{"formula": "monoclinic Cd₂ZnS₃", "sg": "C2", "case": "biaxially strained by +2% in the (001) plane", "xc": "Stillinger-Weber (force field)", "energy relative to the unstrained cell [meV/atom]": 6.579, "mean in-plane stress, positive in tension [GPa]": 2.272}
{"formula": "orthorhombic VCuO₄", "sg": "Imma", "case": "+3% [001] uniaxial strain", "xc": "r²SCAN", "energy relative to the unstrained cell [meV/atom]": 1.207, "uniaxial stress, positive in tension [GPa]": 1.569}
{"formula": "orthorhombic dicobalt phosphide", "case": "-0.75% [001] uniaxial strain", "xc": "SevenNet-0 (machine-learned potential)", "energy relative to the unstrained cell [meV/atom]": 0.343, "uniaxial stress, positive in tension [GPa]": -1.330}
{"formula": "rhombohedral Ta₄WC₅", "sg": "R-3m", "case": "biaxially strained by +1.5% in the (0001) plane", "xc": "MACE-MPA-0 (machine-learned potential)", "energy relative to the unstrained cell [meV/atom]": 9.031, "mean in-plane stress, positive in tension [GPa]": 8.572}
{"formula": "hexagonal WSi2", "sg": "P6222", "case": "-3.6% biaxial strain in the (0001) plane, other dimensions held", "xc": "GGA-PBE", "energy relative to the unstrained cell [meV/atom]": 64.61, "mean in-plane stress, positive in tension [GPa]": -22.82}
{"formula": "GeSiO4", "sg": "I41md", "case": "-0.5% biaxial strain in the (001) plane", "xc": "CHGNet 0.3.0 (machine-learned potential)", "energy relative to the unstrained cell [meV/atom]": 0.519, "mean in-plane stress, positive in tension [GPa]": -1.986}
{"formula": "tetragonal Fe₂Co₃Pt₃", "sg": "P4mm", "case": "uniaxially strained by +1% along [100], zero transverse strain", "xc": "PET-OMat-S (machine-learned potential)", "energy relative to the unstrained cell [meV/atom]": 1.000, "uniaxial stress, positive in tension [GPa]": 2.417}
{"formula": "filled skutterudite EuOs₄Sb₁₂", "case": "+2% [111] uniaxial strain", "xc": "CHGNet 0.3.0 (machine-learned potential)", "energy relative to the unstrained cell [meV/atom]": -0.023, "uniaxial stress, positive in tension [GPa]": -0.054}
{"formula": "orthorhombic Ni₃Cu₃Sn₂", "sg": "Pmm2", "case": "biaxially strained by +1.2% in the (001) plane", "xc": "PET-OMat-S (machine-learned potential)", "energy relative to the unstrained cell [meV/atom]": 1.878, "mean in-plane stress, positive in tension [GPa]": 1.829}
{"formula": "NbOS", "case": "sheet, +2.4% biaxial strain in its plane", "xc": "PET-OMat-S (machine-learned potential)", "energy relative to the unstrained cell [meV/atom]": 19.04, "mean in-plane stress, positive in tension [N/m]": 4.359}
{"formula": "Cd4SSe3", "sg": "Cm", "case": "+2% uniaxial strain along [010]", "xc": "AM05", "energy relative to the unstrained cell [meV/atom]": 1.537, "uniaxial stress, positive in tension [GPa]": 0.911}
{"formula": "MgSiAs2O8", "sg": "Amm2", "case": "+2% uniaxial strain along [010]", "xc": "r²SCAN", "energy relative to the unstrained cell [meV/atom]": 3.614, "uniaxial stress, positive in tension [GPa]": 5.395}
{"formula": "GeSi3", "sg": "R3m", "case": "-1.5% biaxial strain in the (0001) plane", "xc": "GGA-PBEsol", "energy relative to the unstrained cell [meV/atom]": 6.254, "mean in-plane stress, positive in tension [GPa]": -3.269}
{"formula": "Na2HgO2", "sg": "I4/mmm", "case": "+1.6% biaxial strain in the (001) plane", "xc": "PET-OMat-S (machine-learned potential)", "energy relative to the unstrained cell [meV/atom]": 1.952, "mean in-plane stress, positive in tension [GPa]": 1.163}
{"formula": "monoclinic HfTi₂NiSi₄", "sg": "Pm", "case": "-3% biaxial strain in (010), no Poisson relaxation", "xc": "PET-OMat-S (machine-learned potential)", "energy relative to the unstrained cell [meV/atom]": 28.67, "mean in-plane stress, positive in tension [GPa]": -11.14}
{"formula": "tetragonal ZrOS", "sg": "P4/nmm", "case": "-3% uniaxial strain along [110], other dimensions held", "xc": "r²SCAN", "energy relative to the unstrained cell [meV/atom]": 13.58, "uniaxial stress, positive in tension [GPa]": -11.01}
{"formula": "hexagonal WMoSe₄", "sg": "P-6m2", "case": "+1.6% biaxial strain in (0001), no Poisson relaxation", "xc": "rev-vdW-DF2", "energy relative to the unstrained cell [meV/atom]": 6.838, "mean in-plane stress, positive in tension [GPa]": 3.352}
{"formula": "Sc5AlN6", "sg": "P2/m", "case": "-3% uniaxial strain along [001], other dimensions held", "xc": "GGA-PBEsol", "energy relative to the unstrained cell [meV/atom]": 14.15, "uniaxial stress, positive in tension [GPa]": -13.99}
{"formula": "hexagonal Y₃TiO₆", "sg": "P-62m", "case": "biaxially strained by +2.25% in the (0001) plane", "xc": "r²SCAN", "remark": "doubtful", "energy relative to the unstrained cell [meV/atom]": 7.671}
{"formula": "rhombohedral Ge₃Si₃N₈", "sg": "R3", "case": "biaxially strained by -2.4% in the (0001) plane", "xc": "MACE-MPA-0+D3(BJ) (machine-learned potential)", "energy relative to the unstrained cell [meV/atom]": 19.04, "mean in-plane stress, positive in tension [GPa]": -12.34}
{"formula": "tetragonal Fe₆CoPdNi₂", "sg": "P4mm", "case": "uniaxially strained by +3% along [100], zero transverse strain", "xc": "PET-OMat-S (machine-learned potential)", "energy relative to the unstrained cell [meV/atom]": 6.620, "uniaxial stress, positive in tension [GPa]": 5.734}
{"formula": "Bi2Sb", "sg": "C2/m", "case": "+2% uniaxial strain along [001]", "xc": "GGA-PBEsol", "energy relative to the unstrained cell [meV/atom]": 0.499, "uniaxial stress, positive in tension [GPa]": 0.152}
{"formula": "Na2CO3", "sg": "C2/m", "case": "+0.75% biaxial strain in the (001) plane", "xc": "PBEsol+D3(BJ)", "energy relative to the unstrained cell [meV/atom]": 0.497, "mean in-plane stress, positive in tension [GPa]": 0.957}
{"formula": "alpha-tungsten diphosphide", "case": "shear strain of +3% between the [010] and [001] directions", "xc": "MACE-MPA-0 (machine-learned potential)", "energy relative to the unstrained cell [meV/atom]": 4.293, "shear stress [GPa]": 3.069}